Calculated properties

compound; symmetry; theory; result
Ca2CoO6Po; P21/c, #14; r2SCAN+U; "magnitude of e²qQ/h at the Co site 89.2 MHz; highest nuclear quadrupole resonance frequency of cobalt 18.9 MHz; polonium electric field gradient (V_zz) -4.46 ×10²¹ V/m²; quadrupole asymmetry parameter for polonium 0.30"
ErZrSb (erbium zirconium antimonide); I4/mmm, #139; r²SCAN; "magnitude of e²qQ/h at the Sb site 26.1 MHz; highest nuclear quadrupole resonance frequency of antimony 7.82 MHz"
La2Zn4GaSi3 (lanthanum zinc gallium silicide); P-4m2, #115; r²SCAN; "magnitude of e²qQ/h at the Ga site 40.3 MHz; highest nuclear quadrupole resonance frequency of gallium 20.1 MHz"
Ba2PdGa; R3m; r2SCAN+rVV10; "magnitude of e²qQ/h at the Ga site 20.9 MHz; highest nuclear quadrupole resonance frequency of gallium 10.4 MHz"